Calculated properties

formula & symmetry & system & method & electronic density of states near the Fermi level (within about 0.4 eV) [states/eV per atom] & maximum site-projected spin moment [μB] & energy relative to the ferromagnetically initialized state [meV per Fe atom] \\
\hline
Ta3Nb2Fe & Cmmm, No. 65 & (110)-layered antiferromagnetic order & DFT-PBEsol & 0.939 & 0.483 & -3.27 \\